DFT results

r2SCAN-L predicts that MoNi<sub>2</sub>Cu (No. 123) has a calculated energy gap of 0.0 eV.